{"compound": "diamond cubic Si", "space_group": "Fd-3m", "system": "Zr on Si's site, with the pure elements as reservoirs", "method": "r²SCAN with HSE06 band edges", "remark": "not checked against measurements", "defect formation enthalpy with the Fermi energy at midgap [eV]": 1.95, "preferred defect charge q with the electron chemical potential at mid-gap [e]": 0.00}
{"compound": "Al7BN8", "space_group": "Cm", "system": "Y on Al's site, an ordered alloy, on the 4b site with 4 N neighbours at a mean 1.90 Å, with the pure elements as reservoirs", "method": "r²SCAN with HSE06 band edges", "remark": "not converged with the cell's size; not checked against measurements", "defect formation enthalpy with the Fermi energy at midgap [eV]": 1.44, "preferred defect charge q with the electron chemical potential at mid-gap [e]": 0.00}
{"compound": "indium(III) arsenide", "system": "F-on-As substitution (FAs), chemical potentials referenced to the elemental phases", "method": "rev-vdW-DF2 with HSE06 band edges", "remark": "not checked against measurements", "defect formation enthalpy with the Fermi energy at midgap [eV]": -1.89, "preferred defect charge q with the electron chemical potential at mid-gap [e]": 0.00}
{"compound": "Al7GaN8", "space_group": "Cm", "system": "Ta-on-Ga substitution (TaGa), ordered structure, atoms exchanged with the bulk elements", "method": "rev-vdW-DF2 with HSE06 band edges", "remark": "not checked against measurements", "defect formation enthalpy with the Fermi energy at midgap [eV]": 0.69, "preferred defect charge q with the electron chemical potential at mid-gap [e]": 2}